Calculated properties

Mo3O12W (Pm), ε_biax = +4.5% in the (001) plane, all other strains zero by rev-vdW-DF2 → mean electron effective mass 1.63 m_e
Al2Cu2Se3Te (C2), +1.6% [100] uniaxial strain by GGA-PBEsol → mean electron effective mass 0.11 m_e
WMo3S8 (Imm2) by vdW-DF-C09 (remark: doubtful) → mean electron effective mass 0.57 m_e
In5Al3N8 (C2/m), -0.5% biaxial strain in the (010) plane by GGA-PBEsol → mean electron effective mass 0.16 m_e
GeN8Si5 (Pm), +4.5% (001) biaxial strain by GGA-PBE → mean electron effective mass 0.43 m_e
BiLiSeTe (Pmn21), +2% [001] uniaxial strain by GLLB-SC → mean electron effective mass 0.31 m_e
Cd2MgS4Zn (P3m1), -0.8% [11-20] uniaxial strain by mBJ → mean electron effective mass 0.33 m_e
MgZnHgTe3 (Imm2) by SCAN → mean electron effective mass 0.08 m_e
GeO4Sn3 (P4mm) by rVV10 → mean electron effective mass 0.29 m_e
MgAl2SiO6 (P-3m1), +3% biaxial strain in the (0001) plane, other dimensions held by r²SCAN → mean electron effective mass 0.44 m_e
BaO6SrZr2 (P4/mmm) by GGA-PBE → mean electron effective mass 0.49 m_e
calcite-type AlBO3 by BLYP → mean electron effective mass 0.88 m_e
GeO6Si2 (C2) by rev-vdW-DF2 → mean electron effective mass 0.52 m_e
Cu2InO4Sc (C2/m) by GGA-PBE → mean electron effective mass 0.50 m_e
H2TeO3 (P1), at 5 GPa by AM05 → mean electron effective mass 0.73 m_e
AlGaInN3 (P3m1) by AM05 → mean electron effective mass 0.28 m_e
As3PS12Zr2 (Pm) by GGA-PBE → mean electron effective mass 0.84 m_e
LiNbO3 (C2/m), -1.6% uniaxial strain along [100] by GGA-PBE → mean electron effective mass 1.34 m_e
LaYAl2O6 (R32), -0.5% biaxial strain in the (0001) plane by LAK → mean electron effective mass 1.12 m_e
S3Se2Zn5 (R3m), under 3 GPa pressure by PBEsol+D3(BJ) → mean electron effective mass 0.16 m_e
GaSe, two-dimensional (2D) nanosheet by r²SCAN → mean electron effective mass 0.17 m_e
GaAl2BN4 (Pmm2) by PBE+D3(BJ) → mean electron effective mass 0.33 m_e
HfO4Zr (P21/c) by GGA-PBEsol (remark: doubtful) → mean electron effective mass 0.76 m_e
AsLiMg (Pnma) by GGA-PBEsol (remark: doubtful) → mean electron effective mass 0.30 m_e